crystal & symmetry & method & remark & highest phonon wavenumber at q = 0 (without LO–TO splitting) [cm-1] \\
\hline
CaPb₂Zr₃O₉ & Amm2 & MACE-MPA-0 (machine-learned potential) & without LO-TO splitting & 766 \\